tetragonal Al₄LaNb₂ [I4/mmm], neutral Nb vacancy (V_Nb), 28-atom simulation cell, with respect to the elemental phases | PBEsol | ΔEf: 2.46 eV
orthorhombic GaIn₃Sb₄ [Amm2] | PET-MAD-S 1.6 (machine-learned potential) | Voigt–Reuss–Hill shear modulus: 14.65 GPa | aggregate Young's modulus Y (VRH): 39.29 GPa | ω_max(Γ) of the simulation cell: 200.1 cm-1 | Voigt-Reuss-Hill Poisson ratio ν_VRH: 0.341 | hardness (Vickers, empirical estimate): 2.212 GPa | longitudinal wave velocity of the polycrystalline aggregate: 3.383 km s⁻¹
orthorhombic AlIrMo₅Ru [Pmm2], neutral Ir vacancy (V_Ir), supercell size: 32 atoms | r2SCAN | mean outward NN displacement Δr around the defect: -0.046 Å | displacement d_max of the most displaced host atom: 0.056 Å
Nb2B3 [Cmcm], (001) surface, 6.2 Å film | HSE06 | E_vac − EF: 4.35 eV